First-principles data

According to DFT-HSE06, orthorhombic Zr$_{2}$TiV$_{6}$Mn$_{3}$ [Immm] has a mean atomic volume of 14 Å³ per atom.

According to DFT-r2SCAN, a Pb atom occupying an Al lattice site (next to 2 As and 2 P) in monoclinic Ga$_{4}$Al$_{2}$P$_{3}$As$_{3}$ [Pm] (1 of 4 replaced) has a lattice parameter a of 6.859 Å, a b lattice parameter of 3.992 Å, a lattice parameter c of 9.772 Å, an average nearest-neighbor distance at the 4-coordinate dopant site of 2.692 Å and a relative change in volume per atom of 3.535 %.

At the B3PW91 level, NbSb13Te21 [R3] shows a largest local spin magnetic moment μ$_{spin}$ of 1.424 μ_B.

At the PBEsol+D3(BJ) level, LiAlO2 [I41/amd] shows a calculated smallest valence-to-conduction band gap at the same k-point of 6.367 eV.